Calculated properties

crystal & space group & functional & remark & result \\
\hline
InGaO3 (indium gallium oxide) & #148 & r²SCAN & - & Δa/a0 in percent at a ΔV/V0 of 1% 0.29; linear strain along c (%) per 1% increase in volume 0.43 \\
Sr2IrO4 (strontium iridium oxide) & #139 & r²SCAN & - & Δa/a0 in percent at a ΔV/V0 of 1% 0.30; linear strain along c (%) per 1% increase in volume 0.39 \\
Tl2TiO3 & Pnma & r²SCAN & - & Δa/a0 in percent at a ΔV/V0 of 1% 0.36; percent change in lattice parameter b per 1% change in volume 0.27; linear strain along c (%) per 1% increase in volume 0.38 \\
Zr2Cd intermetallic & #139 & r²SCAN & - & Δa/a0 in percent at a ΔV/V0 of 1% 0.36; linear strain along c (%) per 1% increase in volume 0.27 \\
Ba3Pt4Al4 & Cmcm & r²SCAN & - & Δa/a0 in percent at a ΔV/V0 of 1% 0.27; percent change in lattice parameter b per 1% change in volume 0.32; linear strain along c (%) per 1% increase in volume 0.40 \\
ZnMn3O7 (zinc manganese oxide) & #148 & r²SCAN+U & - & Δa/a0 in percent at a ΔV/V0 of 1% 0.14; linear strain along c (%) per 1% increase in volume 0.72 \\
Sr2Mg17 & P63/mmc & r²SCAN & - & Δa/a0 in percent at a ΔV/V0 of 1% 0.34; linear strain along c (%) per 1% increase in volume 0.32 \\
D019 MoCo3 & - & r²SCAN & - & Δa/a0 in percent at a ΔV/V0 of 1% 0.33; linear strain along c (%) per 1% increase in volume 0.34 \\
2H-Si & - & r²SCAN & - & Δa/a0 in percent at a ΔV/V0 of 1% 0.34; linear strain along c (%) per 1% increase in volume 0.32 \\
NASICON-type Na4Fe2(PO4)3 & - & r²SCAN+U & In frozen waves, with the same functional and other k-points, the mode nearest to the one at 229i cm⁻¹ lies at 185i, so that frequency is doubtful; In frozen waves, with the same functional and other k-points, the mode nearest to the one at 41 cm⁻¹ lies at 70, so that frequency is doubtful; In frozen waves, with the same functional and other k-points, the mode nearest to the one at 1155 cm⁻¹ lies at 1067, so that frequency is doubtful & Δa/a0 in percent at a ΔV/V0 of 1% 0.23; linear strain along c (%) per 1% increase in volume 0.54 \\
Nb3Si2 (niobium silicide) & #127 & r²SCAN & - & Δa/a0 in percent at a ΔV/V0 of 1% 0.30; linear strain along c (%) per 1% increase in volume 0.41 \\
Hf6CoBi2 intermetallic & #189 & r²SCAN & - & Δa/a0 in percent at a ΔV/V0 of 1% 0.30; linear strain along c (%) per 1% increase in volume 0.40 \\
NbS2 (niobium sulfide) & #166 & r²SCAN+rVV10 & - & Δa/a0 in percent at a ΔV/V0 of 1% 0.15; linear strain along c (%) per 1% increase in volume 0.70 \\
Hg2ZnS3 & Cmc21 & r²SCAN & - & Δa/a0 in percent at a ΔV/V0 of 1% 0.35; percent change in lattice parameter b per 1% change in volume 0.32; linear strain along c (%) per 1% increase in volume 0.33 \\
Ti3SiO & Cmcm & r²SCAN & - & Δa/a0 in percent at a ΔV/V0 of 1% 0.44; percent change in lattice parameter b per 1% change in volume 0.35; linear strain along c (%) per 1% increase in volume 0.22 \\
alpha-P3N5 & C2/c & r²SCAN & - & Δa/a0 in percent at a ΔV/V0 of 1% 0.28; percent change in lattice parameter b per 1% change in volume 0.37; linear strain along c (%) per 1% increase in volume 0.25 \\